First-principles data

Pm-3m ZrRu(110) on Pm-3m HoRh(110) by r2SCAN+rVV10 => work of separation 4.19 J/m², shortest distance across 2.78 Å, contact potential 0.400 eV